| formula | system | method | remark | optical (vertical) transition level ε_opt(+1→0) with respect to the valence band maximum of amorphous ZrO₂ [eV] | lattice relaxation energy following the vertical +1 → 0 transition [eV] | optical (vertical) transition level ε_opt(0→+1) with respect to the valence band maximum of amorphous ZrO₂ [eV] | lattice relaxation energy following the vertical 0 → +1 transition [eV] | total mass-weighted displacement, +1/0 [amu^½ Å] |
|---|---|---|---|---|---|---|---|---|
| O vacancy near the amorphous ZrO₂/amorphous Al₂O₃ interface | site in the amorphous Al₂O₃ film, 0.9 Å off interface 1, bonds to 2 aluminum and 1 zirconium | DFT-HSE06 | one site in one model; a metastable level; includes a wider rearrangement of the stack; not converged with the cell's size; this method missed its lab check; includes rebonding | 4.91 | 1.25 | 2.22 | 1.44 | 4.5 |
| O vacancy near the amorphous ZrO₂/amorphous SiO₂ interface | z = 5.6 Å into a-ZrO₂ (z = 0 at interface 1), bonding neighbors: 3 Zr | DFT-HSE06 | one site in one model; the glass itself may hold the carrier; this method missed its lab check; includes rebonding | 5.20 | 0.73 | 3.42 | 1.05 | 13.2 |